First-principles data

hybrid DFT (HSE06) run on Rb2NaRhI5Br (Cm, no. 8) (remark: doubtful: it includes the strain energy of another functional's geometry) finished: formation energy referenced to the P-3m1 phases of Rb2NaRhBr6 and Rb2NaRhI6 = 2.026 meV atom⁻¹